DFT results

Within PBEsol, Pb substituting for Si in Ti5Si2Bi (Fmmm) (1 in 8) is found to have a near-Fermi-level density of states (DOS, window half-width ≈ 0.4 eV) of 0.998 states/eV per atom.
Within r²SCAN+SOC, a neutral vacancy on the Hf sublattice (V_Hf) in Pd6HfSc (P6_3/mmc) (32-atom supercell, referenced to the pure elements) (remark: doubtful: it includes the strain energy of another functional's geometry) is found to have a formation enthalpy of 5.31 eV.